Computed values

Calculations on rhombohedral CdCu2Zn2Se5 [R3m] with PBEsol yield a V/N of 22 Å³/atom. Calculations on rhombohedral Sn4PbSeTe4 [R3m] with PBEsol yield a V/N of 31 Å³/atom. With PBEsol, we obtain for tetragonal CaAlYZn [P4mm] a V/N of 23 Å³/atom. With PBEsol, we obtain for Au4Pb4BiSb3 [P-43m] a V/N of 27 Å³/atom. Calculations on tetragonal Y2HfP3 [I4/mmm] with r2SCAN yield a V/N of 21 Å³/atom. With MACE-MPA-0+D3(BJ) (machine-learned potential), we obtain for trigonal Hf2TiSnC4 [P3m1] a V/N of 15 Å³/atom. With PET-OMat-S (machine-learned potential), we obtain for cubic NbAgCu4 [F-43m] a V/N of 14 Å³/atom. With r2SCAN, we obtain for orthorhombic YRuCu [Imma] (+2% biaxial strain in the (001) plane) a V/N of 17 Å³/atom. With PBEsol, we obtain for InGaSb2 [Pmc21] a V/N of 31 Å³/atom. With r2SCAN, we obtain for Cd2GeSiAs4 [I-4] a V/N of 25 Å³/atom. With PET-OMAD-S (machine-learned potential), we obtain for tetragonal ordered LiAl0.5In0.5Se2 [I-4] a V/N of 24 Å³/atom. Calculations on orthorhombic Rb2Li2CaZnSe4 [C222] with MACE-MPA-0+D3(BJ) (machine-learned potential) yield a V/N of 27 Å³/atom. With HISS, we obtain for hexagonal Sc2PBi [P6_3/mmc] (+1% biaxial strain in the (11-20) plane) a V/N of 23 Å³/atom. With PET-OMat-S (machine-learned potential), we obtain for tetragonal BaFe2C2 [I4/mmm] a V/N of 14 Å³/atom. With PBE0, we obtain for In3GaAlP5 [Cm] a V/N of 23 Å³/atom. Calculations on tetragonal ordered Cd0.5Mg0.5S [P4/mmm] with PET-OMAD-S (machine-learned potential) yield a V/N of 19 Å³/atom.